DFT results

With r2SCAN+rVV10, we obtain for a single Mn adatom on Pd(111) (remark: this method missed its lab check on barriers; the slab's magnetism may be an artefact) an Ed (hopping, easiest direction) of 0.117 eV.

Calculations on a single Mg atom adsorbed on Mo(100) with RPBE (remark: the same calculation in r2SCAN+rVV10 missed its lab check on barriers; the program warned about an electronic state) yield an Ed (hopping, easiest direction) of 0.442 eV.

Calculations on a single Ag atom adsorbed on Rh(110) with r2SCAN+rVV10 (remark: this method missed its lab check on barriers; the slab's magnetism may be an artefact) yield an Ed (hopping, easiest direction) of 0.425 eV, a ΔE_hop, second easiest direction of 1.011 eV and an activation energy for adatom exchange with a surface atom of 0.976 eV.

Calculations on a single Au adatom on Cu(111) with both in-plane lattice constants reduced by 1.5% with r2SCAN+rVV10 (remark: not checked against measurements) yield an Ed (hopping, easiest direction) of 0.053 eV.

With r2SCAN+rVV10, we obtain for a single Re atom adsorbed on Ni(111) (remark: this method missed its lab check on barriers; functionals disagree on its spin) an Ed (hopping, easiest direction) of 0.091 eV.

With PBEsol, we obtain for an adsorbed Al monomer on Ta(110) stretched biaxially by 1.5% (remark: not checked against measurements) an Ed (hopping, easiest direction) of 0.455 eV.

With PBEsol, we obtain for a single Nb adatom on bare InAs(110) (remark: the same calculation in r2SCAN+rVV10 missed its lab check on barriers; the adatom is metastable, as it's lower once it enters or rearranges the surface; it may sink or react before it hops; it lies within the top layers, so is no ordinary adatom; functionals disagree on its spin) an Ed (hopping, easiest direction) of 0.877 eV.